{"formula": "A15 trimolybdenum silicide", "xc": "a calculation of the electrons' pair interaction (RPA screening on LDA's bands)", "electron-electron repulsion parameter μ": 0.18}
{"formula": "ZrTc2", "sg": "Fd-3m", "xc": "a calculation of the electrons' pair interaction (RPA screening on LDA's bands)", "electron-electron repulsion parameter μ": 0.36}